r2SCAN meta-GGA predicts that Ba2Ta5O9 (space group P4/mmm, No. 123) has a shear modulus μ of 127 GPa and a Young's modulus of 316 GPa. r2SCAN meta-GGA predicts that a (100) slab of NaFe4Sb12 (space group Im-3, No. 204) has a surface energy γ of 0.67 J m-2. HSEsol predicts that TlPbBr3 (space group Cmcm, No. 63) has a static relative permittivity of 22.3. r2SCAN meta-GGA gives a (100) slab of K2MoO4 (space group C2/m, No. 12) a surface energy γ of 0.27 J m-2. HSE06 hybrid DFT predicts that chalcopyrite BeSiAs2 (space group I-42d) (temperature: 300) has a κ_L,c (300 K, BTE, HSE06) of 140.45 W/m-K. HSE06, with r2SCAN's spin-orbit correction predicts that MgIn2SnN4 (space group I-42m, No. 121) has a calculated bandgap of the photodiode absorber of 1.31 eV. r2SCAN+rVV10 predicts that Ca2HgCdSe4 (space group I-42m, No. 121) has a net magnetic moment μ of 0.00 μB per atom. r2SCAN meta-GGA gives Mg2FeIr5B2 (space group P4/mbm, No. 127) a bulk modulus B_0 of 239 GPa. HSE06 hybrid DFT gives BaCdF4 (space group Cmc21) a calculated minimum direct band gap of 6.32 eV. r2SCAN meta-GGA gives Bi5O2S5 (space group C2/m, No. 12) a calculated density of 7.45 g/cm^3, an energy above the convex hull of competing phases of 134 meV atom⁻¹, an energy of cohesion of 3.20 eV/atom and a DOS at the Fermi level of 0.22 per eV per atom. r2SCAN+rVV10 predicts that SnTe3 (space group P21/m) has a volume per atom of 33.5 A^3/atom. r2SCAN+U predicts that VOF (space group Pmn21, No. 31) has a maximum local moment m_max of 1.54 μ_B, a μ_0M of 0.71 T and an energy gain of the FM state over the most stable alternative spin configuration of 22 meV per magnetic atom.